Simulation summary

HSE gives Cs$_2$PaS$_6$Y$_2$ in C2/m a theoretical min. direct gap of 1.96 eV.
HSE predicts that Cu$_2$SSe$_2$Zr in C2/m has a theoretical min. direct gap of 1.10 eV and a bandgap calculated with spin–orbit coupling (SOC) of 1.01 eV.
HSE predicts that BiCrO4 in Fddd has a theoretical min. direct gap of 1.80 eV.
HSE gives Br$_4$KMnTl in P2$_1$/m a theoretical min. direct gap of 4.69 eV and a bandgap calculated with spin–orbit coupling (SOC) of 4.33 eV.
HSE predicts that AsCaP in Pm has a theoretical min. direct gap of 0.19 eV, a bandgap calculated with spin–orbit coupling (SOC) of 0.08 eV and a theoretical spin-orbit-corrected direct band-gap energy of 0.20 eV.
GW (G0W0 from r2SCAN) predicts that Bi2FeGaO6 in Cm has a theoretical min. direct gap of 3.31 eV, a QP weight at the VBM of 0.73 and a spectral weight of the quasiparticle peak at the CBM of 0.79.
HSE predicts that Fe$_2$S$_3$Se in Pm has a theoretical min. direct gap of 2.39 eV and a bandgap calculated with spin–orbit coupling (SOC) of 1.90 eV.
HSE gives BaAlNbO5 in C2/c a theoretical min. direct gap of 4.52 eV and a bandgap calculated with spin–orbit coupling (SOC) of 4.47 eV.
HSE gives BaSrZnO3 in Cmcm a theoretical min. direct gap of 3.81 eV and a bandgap calculated with spin–orbit coupling (SOC) of 3.81 eV.
HSE gives CeCs$_3$La$_3$S$_8$ in R-3m a theoretical min. direct gap of 2.59 eV and a bandgap calculated with spin–orbit coupling (SOC) of 2.45 eV.
HSE predicts that C$_{12}$H$_{10}$N$_4$O$_3$ in P-1 has a theoretical min. direct gap of 2.86 eV and a bandgap calculated with spin–orbit coupling (SOC) of 2.73 eV.
r2SCAN+rVV10 predicts that C4H2O4 in P21/m has a theoretical min. direct gap of 3.22 eV.